Simulation summary

AgSn4Te5 (I4/mmm)
functional: r2SCAN+rVV10
volume: 30 Å3/atom